DFT results

crystal; space group; case; functional; specific surface energy [J/m^2]
Ag16Ta15WO48; R-3, No. 148; (10-11) face; DFT-r2SCAN; 1.1
ZrVSi; P4/nmm; (001) surface; DFT-PBEsol; 2.2
RuIr2Si2; P-3m1; (10-11) surface; DFT-r2SCAN; 2.2
Sr6Nb2O11; P1, No. 1; (1 0 -2) face; DFT-r2SCAN; 1.0
Cu2InAlS4; I-4; (110) surface; r2SCAN+rVV10; 0.7
potassium metatantalate; Pm-3m, No. 221; (2 1 1) face; DFT-r2SCAN; 1.1
PbPtSe; P213, No. 198; (2 1 0) face; DFT-r2SCAN; 0.6
Mg3NiRh2; Cmmm, No. 65; (1 1 0) face, treated as non-magnetic; DFT-r2SCAN; 1.8
YZrSn; I4/mmm, No. 139; (0 0 1) face; r2SCAN+rVV10; 0.9
CsPt; P63/mmc; (10-10) surface; DFT-r2SCAN; 0.2
SrPt2As2; P21/c, No. 14; (0 1 0) face; r2SCAN+rVV10; 0.9
chalcopyrite ZnGeAs2; I-42d; (110) surface; r2SCAN+rVV10; 0.8
Ta4GaB; P4/nbm, No. 125; (2 2 1) face; DFT-r2SCAN; 3.0
Pb2HfZrO6; R3, No. 146; (10-14) face; DFT-r2SCAN; 1.2
Hg7In32IrSe24; P1, No. 1; (-1 1 1) face; r2SCAN+rVV10; 0.4
Ta5Mo; P4/mmm, No. 123; (1 0 2) face; DFT-r2SCAN; 2.8
antiperovskite Ca3SnO; Pm-3m; (100) surface; r2SCAN+rVV10; 1.2
Ti3V2Ge3; P63/mcm, No. 193; (11-22) face; DFT-r2SCAN; 2.0
Hf2ZrSi2; P4/mbm; (221) surface; DFT-r2SCAN; 2.2
CaBi2Nb2O9; Cmc21; (511) surface; DFT-r2SCAN; 0.9
NiInO3; Pnma, No. 62; (0 2 1) face; DFT-r2SCAN; 1.4
Si2Se; Pmmn, No. 59; (0 0 1) face; DFT-r2SCAN; 0.1
CsGaS3; P21/c, No. 14; (0 1 0) face; DFT-r2SCAN; 0.1
CsTe2O6; R-3m, No. 166; (10-11) face; DFT-r2SCAN; 0.6